Bi2Ca4O (I4/mmm), point defect Va_O, at the allowed chemical potentials that minimize its formation energy; r2SCAN+rVV10 with HSE06 band edges (remark: further charges may be stable); ΔHf (EF = E_VBM + Eg/2) 0.04 eV
ordered Hg0.25Cd0.75S (P-43m), point defect H_i, at the allowed chemical potentials that minimize its formation energy; r2SCAN+rVV10 with HSE06 band edges; ΔHf (EF = E_VBM + Eg/2) 0.87 eV
As2PtSi3 (P1), point defect O_As, Wyck. 1a, frac. coords. 0.94 0.56 0.59, most defect-favoring growth limit; r2SCAN with HSE06 band edges; ΔHf (EF = E_VBM + Eg/2) 2.50 eV
O16Sr2Zr7 (R-3), point defect Sr_i, at the allowed chemical potentials that minimize its formation energy; r2SCAN with HSE06 band edges; ΔHf (EF = E_VBM + Eg/2) 3.41 eV
CaO5Se2 (Pbca), point defect S_O, 8c position, (x, y, z) = (0.24, 0.13, 0.77), growth chemical potentials minimizing the defect's E_form; r2SCAN with HSE06 band edges (remark: further charges may be stable); ΔHf (EF = E_VBM + Eg/2) 4.16 eV
MgCd4Se5 (I-4), Nd on Cd's site, in the growth that favours it most; r2SCAN+rVV10 with HSE06 band edges; ΔHf (EF = E_VBM + Eg/2) 0.67 eV
AlBaF5 (P21/c), point defect H_i, at the allowed chemical potentials that minimize its formation energy; r2SCAN with HSE06 band edges; ΔHf (EF = E_VBM + Eg/2) 1.25 eV
Cd3Mg2S4Te (I-4m2), point defect Li_Cd, Wyck. 2a, frac. coords. 0 0 0, most defect-favoring growth limit; r2SCAN+rVV10 with HSE06 band edges; ΔHf (EF = E_VBM + Eg/2) 0.15 eV
double perovskite Ba2DyO6Sb, point defect Va_O, at the allowed chemical potentials that minimize its formation energy; r2SCAN with HSE06 band edges (remark: further charges may be stable); ΔHf (EF = E_VBM + Eg/2) 1.52 eV
KNaNdO5Ta (P4/nmm), point defect Ba_K, at the allowed chemical potentials that minimize its formation energy; r2SCAN with HSE06 band edges (remark: further charges may be stable); ΔHf (EF = E_VBM + Eg/2) -0.82 eV
GaS3Y (Ama2), point defect Si_Ga, at the allowed chemical potentials that minimize its formation energy; r2SCAN+rVV10 with HSE06 band edges (remark: further charges may be stable); ΔHf (EF = E_VBM + Eg/2) 0.01 eV
bixbyite In2O3, point defect N_i, at the allowed chemical potentials that minimize its formation energy; r2SCAN with HSE06 band edges (remark: further charges may be stable); ΔHf (EF = E_VBM + Eg/2) 4.35 eV